r2SCAN meta-GGA gives an O atom (bonded to 2 In and 1 Ga; 3.53 Å from the defect) at an O vacancy holding one H (charge +1; as H on metal; the missing O was bonded to 2 In and 1 Ga; nearest metals Ga at 1.9 Å, In at 2.1 Å, In at 2.7 Å, In at 3.5 Å and In at 3.6 Å) in amorphous InGaZnO4 (a-InGaZnO4) (remark: not checked against measurements; a learned potential made the glass; without the cell's charged background, about 0.2 eV higher per unit of positive charge; with the core hole its sign may differ) an initial-state ΔBE(O 1s) vs. the O mean in the defect-free film of 0.03 eV and a defect-induced initial-state shift in the O 1s binding energy of the same atom of 0.04 eV.
r2SCAN meta-GGA predicts that an O atom (bonded to 1 Ga and 2 Zn; 3.03 Å from the defect) at an O vacancy holding one H (charge +1; as H on metal; the missing O was bonded to 1 Ga and 3 Zn; nearest metals Zn at 1.7 Å, Zn at 1.9 Å, Zn at 2.2 Å, Ga at 2.9 Å and Zn at 2.9 Å) in amorphous In-Ga-Zn oxide (In:Ga:Zn = 1:3:6) (remark: not checked against measurements; a learned potential made the glass; without the cell's charged background, about 0.2 eV higher per unit of positive charge; with the core hole its sign may differ) has an initial-state ΔBE(O 1s) vs. the O mean in the defect-free film of -0.16 eV and a defect-induced initial-state shift in the O 1s binding energy of the same atom of 0.16 eV.
r2SCAN meta-GGA gives an O atom (bonded to 1 In, 1 Ga and 2 Zn; 2.94 Å from the defect) at an O vacancy holding one H (charge -1; as H on metal; the missing O was bonded to 1 In, 1 Ga and 1 Zn; nearest metals Ga at 1.8 Å, Zn at 2.0 Å, In at 2.5 Å, Zn at 3.0 Å and Zn at 3.3 Å) in amorphous indium gallium zinc oxide with an atomic ratio of In:Ga:Zn = 2:1:2 (remark: not checked against measurements; a learned potential made the glass; it may ionize in a larger cell; metals trap two of the electrons, and in HSE06 such forms are almost never as stable as charge +1; includes a lasting rearrangement of the glass; without the cell's charged background, about 0.2 eV higher per unit of positive charge; with the core hole its sign may differ) an initial-state ΔBE(O 1s) vs. the O mean in the defect-free film of 1.01 eV and a defect-induced initial-state shift in the O 1s binding energy of the same atom of 0.17 eV.
r2SCAN meta-GGA predicts that an O atom (bonded to 3 In and 1 Ga; 3.87 Å from the defect) at interstitial H (charge -1; as a hydroxyl; nearest metals In at 2.5 Å, In at 2.7 Å, In at 2.7 Å, In at 2.7 Å and In at 2.8 Å) in In-Ga-O in the amorphous phase (In:Ga at. ratio 3:1) (remark: not checked against measurements; a learned potential made the glass; it may ionize in a larger cell; metals trap two of the electrons, and in HSE06 such forms are almost never as stable as charge +1; without the cell's charged background, about 0.2 eV higher per unit of positive charge; with the core hole its sign may differ) has an initial-state ΔBE(O 1s) vs. the O mean in the defect-free film of -0.48 eV and a defect-induced initial-state shift in the O 1s binding energy of the same atom of -0.05 eV.
r2SCAN meta-GGA predicts that an O atom (bonded to 2 In and 2 Zn; 3.66 Å from the defect) at interstitial H (charge +1; as a hydroxyl; nearest metals Zn at 2.4 Å, Zn at 2.6 Å, Zn at 2.6 Å, Zn at 2.6 Å and Zn at 2.7 Å) in In-Zn-O in the amorphous phase (In:Zn at. ratio 1:2) (remark: not checked against measurements; a learned potential made the glass; the structure isn't a minimum in HSE06; without the cell's charged background, about 0.2 eV higher per unit of positive charge; with the core hole its sign may differ) has an initial-state ΔBE(O 1s) vs. the O mean in the defect-free film of -0.01 eV and a defect-induced initial-state shift in the O 1s binding energy of the same atom of -0.11 eV.
r2SCAN meta-GGA gives an O atom (bonded to 1 In, 1 Ga and 1 Zn; 3.31 Å from the defect) at interstitial H (charge -1; as a hydroxyl; nearest metals Zn at 2.3 Å, Ga at 2.5 Å, Zn at 2.6 Å, In at 2.8 Å and Zn at 2.9 Å) in amorphous indium gallium zinc oxide with an atomic ratio of In:Ga:Zn = 4:2:3 (remark: not checked against measurements; a learned potential made the glass; it may ionize in a larger cell; metals trap two of the electrons, and in HSE06 such forms are almost never as stable as charge +1; includes a lasting rearrangement of the glass; without the cell's charged background, about 0.2 eV higher per unit of positive charge; with the core hole its sign may differ) an initial-state ΔBE(O 1s) vs. the O mean in the defect-free film of 0.11 eV and a defect-induced initial-state shift in the O 1s binding energy of the same atom of 0.19 eV.
r2SCAN meta-GGA gives an O atom (bonded to 2 In and 2 Zn; 3.12 Å from the defect) at interstitial H (charge +1; as a hydroxyl; nearest metals Zn at 2.3 Å, In at 2.5 Å, Zn at 2.6 Å, In at 2.6 Å and In at 2.8 Å) in amorphous indium gallium zinc oxide with an atomic ratio of In:Ga:Zn = 2:2:1 (remark: not checked against measurements; a learned potential made the glass; without the cell's charged background, about 0.2 eV higher per unit of positive charge; with the core hole its sign may differ) an initial-state ΔBE(O 1s) vs. the O mean in the defect-free film of 0.05 eV and a defect-induced initial-state shift in the O 1s binding energy of the same atom of 0.06 eV.
r2SCAN meta-GGA predicts that an O atom (neighbours Ga at 1.87 Å (which has 5 O), Ga at 1.99 Å (5 O), In at 2.08 Å (6 O); 2.54 Å from the defect) at interstitial H (charge -1; as H on metal; nearest metals In at 1.9 Å, In at 1.9 Å, Ga at 2.5 Å, Ga at 2.6 Å and In at 3.2 Å) in amorphous In-Ga oxide (In:Ga = 2:1) (remark: not checked against measurements; a learned potential made the glass; usually not the lowest form at this charge; includes a lasting rearrangement of the glass; without the cell's charged background, about 0.2 eV higher per unit of positive charge; with the core hole its sign may differ) has an initial-state ΔBE(O 1s) vs. the O mean in the defect-free film of -0.56 eV and a defect-induced initial-state shift in the O 1s binding energy of the same atom of -0.47 eV.